[DFT-PBEsol] ZrTa2Nb3N6 (zirconium tantalum niobium nitride) (#8), neutral Zr_Ta center (site 1 of 2), 36-atom supercell, referenced to the pure elements: defect formation energy = -1.08 eV
[DFT (LDA)] hexagonal mercuric oxide (#152), neutral Hg_i center, O-rich limit, 24-atom supercell (remark: doubtful: it includes the strain energy of another functional's geometry): defect formation energy = 2.87 eV
[AM05] Ba2ZrTaO6 (Fm-3m), neutral Ba vacancy, 40-atom cell, from the pure elements (remark: doubtful: it includes the strain energy of another functional's geometry): defect formation energy = 2.35 eV
[DFT (LDA)] KInS2 (potassium indium sulfide) (#166), neutral In_K center, 28-atom supercell, referenced to the pure elements (remark: doubtful: it includes the strain energy of another functional's geometry): defect formation energy = 1.94 eV